Calculated properties

* free-standing monolayer h-BN with one H-functionalized pore (six-atom ring vacancy, one H at each of the 6 rim sites) and a single Cl2 molecule on the sheet, physisorbed: r²SCAN+rVV10 (remark: the molecule can also react with the sheet) Cl-Cl bond length in the molecule 2.026 Å, maximum displacement of the membrane atoms 0.20 Å, total spin moment Ms 0.00 Bohr magnetons